Simulation summary

Q: What does DFT (PBEsol) give for rhombohedral MgLaAu4Zn2 in R-3m, rhombohedral?
A: The elastic constant C33 is 117.0 GPa, the elastic constant C44 is 29.13 GPa, the Poisson's ratio (Hill average) is 0.362, the longitudinal speed of sound in a polycrystal is 3.361 km/s, the transverse speed of sound in a polycrystal is 1.563 km/s and the elastic Debye temperature is 196.4 K.

Q: What does DFT-LDA give for a neutral Ga vacancy defect (site 1 of 2) in rhombohedral Ga2Al3P2Sb3 in R3m, rhombohedral (40 atoms/cell) (remark: doubtful)?
A: The net spin moment of the cell is 0.003 μB and the largest spin moment on one atom is 0.001 μB.

Q: What does HSEsol give for Li substituting for Ge in orthorhombic Cu2GeSe3 in Imm2 (1 in 5)?
A: The density of states within about 0.4 eV of the Fermi level is 0.270 states/eV per atom.

Q: What does HSE06 hybrid DFT give for hexagonal VSn2 (0001) in P6222, hexagonal (film thickness 9.7 Å) (remark: doubtful)?
A: The work function is 4.16 eV.